DFT results

Q: What does DFT-r2SCAN give for Zr₄NbAu₃ (space group P4/mmm)?
A: The resistivity times mean free path along worst axis is 23.7 ×10⁻¹⁶ Ω m².

Task: estimate the DFT-r2SCAN result for Ba₃Ir₄Zn₂ (space group C2/m).
Answer: resistivity times mean free path along worst axis 70.7 ×10⁻¹⁶ Ω m² and spin polarisation of current 21 %